With ωB97M-V/SMD//B3LYP-D4, we obtain for the third transition state in the aqueous cleavage of the Sn-O bond of SnF3-OSi(OH)3 (a cluster model of a silicate of Sn) by HF with H3O⁺ (3 further explicit waters, etchant at 1 mol/L, its parts already together, a path on which the metal first binds the new group; at this point: Sn-O breaks) a Wiberg bond order between the central Sn and the leaving O of 0.10, an IAO charge on the central Sn atom of 2.13 e and an IAO charge on the leaving O of -0.88 e.
With ωB97M-V/SMD//B3LYP-D4, we obtain for the second transition state of Sn-O bond cleavage in the SnO2 cluster model SnF3-OSn(OH)3 by H2O2 in aqueous solution, the O-O bond of H2O2 retained (3 further explicit waters, etchant at 1 mol/L, a path on which the metal first binds the new group; at this point: 2 H transfers) a Wiberg bond order between the central Sn and the leaving O of 0.59, an IAO charge on the central Sn atom of 2.06 e and an IAO charge on the leaving O of -1.01 e.
Calculations on the intermediate formed during Sn–O scission of the SnO2 model cluster Sn(OH)2F-OSn(OH)3 by aqueous H3PO4 (3 further explicit waters, etchant at 1 mol/L, a path on which the metal first binds the new group; at this point: with the bond whole and a new group other than water on the metal) with ωB97M-V/SMD//B3LYP-D4 yield a Wiberg bond order between the central Sn and the leaving O of 0.41, an IAO charge on the central Sn atom of 2.01 e and an IAO charge on the leaving O of -0.84 e.
Calculations on the first-order saddle point in the aqueous H3O⁺ acid hydrolysis of the Sn-O bond of the Sn(OH)3-OSn(OH)3 cluster modelling SnO2 (4 further explicit waters, etchant at 1 mol/L, hydrolysis; at this point: Sn-O breaks and 2 H transfers) with ωB97M-V/SMD//B3LYP-D4 yield a Wiberg bond order between the central Sn and the leaving O of 0.18, an IAO charge on the central Sn atom of 1.97 e and an IAO charge on the leaving O of -0.74 e.
Calculations on the TS2 structure on the Sn–O cleavage pathway of Sn(OH)3-OSn(OH)3 (a molecular model of SnO2) reacting with H3PO4 in water (no further explicit waters, etchant at 1 mol/L, a path on which the metal first binds the new group; at this point: Sn-O forms and H transfer) with ωB97M-V/SMD//B3LYP-D4 yield a Wiberg bond order between the central Sn and the leaving O of 0.39, an IAO charge on the central Sn atom of 2.00 e, an IAO charge on the leaving O of -0.84 e and a Wiberg index of the developing Sn···O bond of 0.13.